First-principles data

According to MACE-MPA-0 (machine-learned potential), the (110) facet of Sc-Hf-Zn-In compound ScHfZnIn (space group P4mm) (film thickness 4.5 Å) has a surface energy of 1.2 J/m2.
At the HSE06 level, Mg7Zn (space group P-6m2) (remark: doubtful) shows a density of states within about 0.4 eV of the Fermi level of 0.280 states/eV per atom.